amorphous InGaZnO4 (cooled at 270 K/ps), O atom (bonded to 4 In; 3.70 Å from the defect) at an O vacancy (charge +2; the missing O was bonded to 3 In and 1 Ga; nearest metals In at 2.0 Å, In at 2.2 Å, Ga at 2.8 Å, In at 2.8 Å and In at 3.5 Å); LAK on r²SCAN geometries (remark: such values missed their lab check; a learned potential made the glass; the structure isn't a minimum in HSE06; includes a lasting rearrangement of the glass); oxygen-17 quadrupolar coupling C_Q: -2.40 MHz